Simulation summary

r²SCAN predicts that Ni2Ge (space group P63/mmc) (+1% biaxial strain in the (0001) plane) has a strain perpendicular to the (0001) plane of -0.654 %. r2SCAN+rVV10 predicts that GeSe2 (germanium diselenide) (space group P6_3mc, #186) (-1.5% biaxial strain in the (0001) plane) has a strain perpendicular to the (0001) plane of 1.171 %.